Calculated properties

According to HSE06+D3(BJ), a neutral S-on-Mo antisite (site 1 of 2) in VMo2NbS8 (Cm) (24-atom cell, from the pure elements) (remark: doubtful: it includes the strain energy of another functional's geometry) has a formation energy E_f of 4.68 eV. According to SevenNet-0 (machine-learned potential), a neutral silicon vacancy (VSi) in cubic potassium hexahydridosilicate (K2SiH6) (Fm-3m) (vs. pure elements, 36 atoms/cell) has a formation energy E_f of 2.64 eV. At the hybrid DFT (HSE06) level, neutral zinc on the yttrium site (ZnY) in tetragonal YPt2Zn (P4/mmm) (vs. pure elements, 32 atoms/cell) (remark: doubtful: it includes the strain energy of another functional's geometry) shows a formation energy E_f of 2.06 eV. At the DFT (r2SCAN) level, a neutral aluminum vacancy (VAl) (site 3 of 3) in tetragonal NbNi4Al5 (P4/mmm) (vs. pure elements, 40 atoms/cell) shows a formation energy E_f of 2.85 eV. At the DFT-PBEsol level, a neutral oxygen vacancy (VO) in tetragonal La2Sc2In2O (I4/mmm) (vs. pure elements, 35 atoms/cell) shows a formation energy E_f of 6.48 eV. At the MACE-MPA-0 (machine-learned potential) level, neutral rhodium on the aluminum site (RhAl) in trigonal Hf3RhCu2Al3 (P31m) (vs. pure elements, 54 atoms/cell) shows a formation energy E_f of 0.22 eV. According to AM05, a neutral Sn vacancy (next to 6 Co) in CoCuSn2 (P-6m2) (32-atom cell, from the pure elements) (remark: doubtful: it includes the strain energy of another functional's geometry) has a formation energy E_f of 3.60 eV. According to DFT-PBEsol, a neutral gold vacancy (VAu) (next to 1 Ag, 8 Au and 3 Zr) in monoclinic ZrAu6Ag (C2/m) (vs. pure elements, 32 atoms/cell) has a formation energy E_f of 1.16 eV. At the DFT (r2SCAN) level, a neutral antimony vacancy (VSb) in trigonal Sc6IrSb2 (P31m) (vs. pure elements, 27 atoms/cell) shows a formation energy E_f of 3.86 eV. According to DFT (r2SCAN), a neutral lithium vacancy (VLi) in hexagonal LiBaSb (P63/mmc) (vs. pure elements, 24 atoms/cell) (remark: doubtful: it includes the strain energy of another functional's geometry) has a formation energy E_f of 1.57 eV. According to hybrid DFT (HSE06), neutral carbon on the silicon site (CSi) (site 5 of 12) in rhombohedral Si6C (R3m) (supercell size: 42 atoms, chemical potential limit: Si-rich) (remark: doubtful: it includes the strain energy of another functional's geometry) has a formation energy E_f of -1.64 eV. According to r2SCAN+rVV10+SOC, a neutral germanium vacancy (VGe) (4-fold site) in orthorhombic LiLaGe2 (Pnma) (vs. pure elements, 32 atoms/cell) (remark: doubtful: it includes the strain energy of another functional's geometry) has a formation energy E_f of 1.87 eV. At the PET-OMAD-S (machine-learned potential) level, a neutral palladium vacancy (VPd) in tetragonal Ti2PdIn (P4/mmm) (vs. pure elements, 32 atoms/cell) shows a formation energy E_f of 2.52 eV. According to vdW-DF-C09, a neutral titanium vacancy (VTi) in tetragonal BaTiRhP2 (I-4m2) (vs. pure elements, 25 atoms/cell) (remark: doubtful: it includes the strain energy of another functional's geometry) has a formation energy E_f of 3.20 eV. According to MACE-MPA-0 (machine-learned potential), a neutral molybdenum vacancy (Vac_Mo) (next to 6 S) in trigonal Mo2V2S5Te3 (P3m1) (vs. pure elements, 36 atoms/cell) (remark: doubtful: it includes the strain energy of another functional's geometry) has a formation energy E_f of 4.74 eV. According to hybrid DFT (HSE06), a neutral scandium vacancy (VSc) in cubic ScRhZn4 (F-43m) (vs. pure elements, 24 atoms/cell) (remark: doubtful: it includes the strain energy of another functional's geometry) has a formation energy E_f of 4.14 eV. According to DFT (r2SCAN), a neutral carbon vacancy (VC) (site 2 of 4) in rhombohedral Hf2Zr5C7 (R-3m) (vs. pure elements, 42 atoms/cell) has a formation energy E_f of 1.14 eV. At the hybrid DFT (HSE06) level, neutral arsenic on the indium site (AsIn) (next to 4 P) in orthorhombic In3Ga5P5As3 (Pmm2) (vs. pure elements, 32 atoms/cell) (remark: doubtful: it includes the strain energy of another functional's geometry) shows a formation energy E_f of 2.38 eV. According to SevenNet-0 (machine-learned potential), a neutral fluorine vacancy (VF) in tetragonal potassium tetrafluorobromate (KBrF4) (I4/mcm) (vs. pure elements, 24 atoms/cell) (remark: doubtful: it relaxed to a cell whose proportions differ from the given one's by over 8%) has a formation energy E_f of 1.98 eV. According to r2SCAN+SOC, neutral titanium on the tantalum site (TiTa) (site 1 of 2) in rhombohedral TiTaC (R3m) (vs. pure elements, 24 atoms/cell) (remark: doubtful: it includes the strain energy of another functional's geometry) has a formation energy E_f of -0.32 eV. At the PET-OMat-S (machine-learned potential) level, the neutral nitrogen self-interstitial (N_i) in monoclinic Ti6N5 (C2/m) (supercell size: 33 atoms, chemical potential limit: N-rich) shows a formation energy E_f of -2.48 eV. According to hybrid DFT (HSE06), a neutral Sb vacancy in In4P3Sb (R3m) (32-atom cell, from the pure elements) (remark: doubtful: it includes the strain energy of another functional's geometry) has a formation energy E_f of 1.73 eV. According to vdW-DF, neutral oxygen at an interstitial site (O_i) in cubic Li3Tl (Fm-3m) (supercell size: 32 atoms, chemical potential limit: Li-rich) (remark: doubtful: it includes the strain energy of another functional's geometry) has a formation energy E_f of -3.79 eV. According to DFT-PBEsol, a neutral oxygen vacancy (VO) (2-fold site) in tetragonal RbNaTa2O6 (P4/mmm) (vs. pure elements, 30 atoms/cell) has a formation energy E_f of 6.03 eV. At the DFT (LDA) level, a neutral scandium vacancy (VSc) in trigonal Sc3MnAl3Si2 (P31m) (vs. pure elements, 27 atoms/cell) (remark: not the ground state; doubtful: it includes the strain energy of another functional's geometry) shows a formation energy E_f of 3.75 eV. According to rev-vdW-DF2, a neutral silicon vacancy (VSi) (site 3 of 5) in monoclinic W4MoGe5Si5 (Cm) (vs. pure elements, 30 atoms/cell) (remark: doubtful: it includes the strain energy of another functional's geometry) has a formation energy E_f of 1.77 eV. According to r2SCAN+SOC, a neutral niobium vacancy (VNb) (site 2 of 2) in trigonal Hf2TaNb3C6 (P-3m1) (vs. pure elements, 48 atoms/cell) (remark: doubtful) has a formation energy E_f of 4.94 eV. At the optB88-vdW level, a neutral In interstitial in IrIn2 (Fm-3m) (24-atom cell, Ir-rich) (remark: doubtful: it includes the strain energy of another functional's geometry) shows a formation energy E_f of 1.83 eV. At the DFT-PBEsol level, a neutral O vacancy (site 2 of 2) in La2Hf3O9 (I23) (28-atom cell, from the pure elements) shows a formation energy E_f of 5.66 eV. At the r2SCAN+D3(BJ) level, a neutral O vacancy (site 2 of 2) in Ca2ZnO3 (Immm) (30-atom cell, from the pure elements) shows a formation energy E_f of 5.91 eV. At the DFT (LDA) level, neutral arsenic on the nickel site (AsNi) in nickeline (nickel arsenide) (supercell size: 32 atoms, chemical potential limit: Ni-rich) (remark: doubtful: it includes the strain energy of another functional's geometry) shows a formation energy E_f of 2.30 eV. At the r2SCAN+D3(BJ) level, a neutral Hf vacancy (site 1 of 2) in Hf2Ta2SSe7 (P3m1) (36-atom cell, from the pure elements) shows a formation energy E_f of 7.35 eV.